Simulation summary

| Formula | Case | Method | Remark | Result |
|---|---|---|---|---|
| reaction Ir(C2H4)2(acac)* → Ir(C2H4)2* + acac* on Ir(211) precovered with 7.7 CO per nm² | 1.82 nm² cell, acac: acetylacetonate | harmonic transition-state theory on optB88-vdW//rev-vdW-DF2 | the same calculation in rev-vdW-DF2 missed its lab check on clean surfaces' barriers; the barrier may be too high, as the path starts above the reactants' lowest state; DFT didn't follow the whole path; may be too fast, as any rise to the separated fragments isn't counted | log10 of the forward rate constant in s⁻¹ (200 °C) 7.4; log10 of the forward rate constant in s⁻¹ (300 °C) 8.4; log10 of the forward rate constant in s⁻¹ (400 °C) 9.1; log10 of the reaction probability per collision from the gas (300 °C, if the layer doesn't block it) -2.4 |
| reaction Rh(CH2CHCHCH2)(Cp)* → Rh(CH2CHCHCH)(Cp)* + H* on Rh(111) precovered with 7.6 CO per nm² | 1.57 nm² surface supercell | harmonic transition-state theory on RPBE//rev-vdW-DF2 | an adsorbate's ring lies on the surface, and has nearly left its metal; only an estimate, as no saddle converged; may be too fast, as any rise to the separated fragments isn't counted; the reactant is unbound in this method, so this means little | log10 of the forward rate constant in s⁻¹ (200 °C) 4.6; log10 of the forward rate constant in s⁻¹ (300 °C) 6.1; log10 of the forward rate constant in s⁻¹ (400 °C) 7.2 |
| the reaction Ru(C2H5)Cp(CO)2* → Ru(cyclo[CCHCHCHCH])(C2H5)(CO)2* + H* on Ru(0001) precovered with 7.5 CO per nm² | 1.59 nm² cell | harmonic transition-state theory on optB88-vdW//rev-vdW-DF2 | the same calculation in rev-vdW-DF2 missed its lab check on clean surfaces' barriers; may be too fast, as any rise to the separated fragments isn't counted | log10 of the forward rate constant in s⁻¹ (200 °C) 6.6; log10 of the forward rate constant in s⁻¹ (300 °C) 7.6; log10 of the forward rate constant in s⁻¹ (400 °C) 8.4; log10 of the reaction probability per collision from the gas (300 °C, if the layer doesn't block it) 0.0 |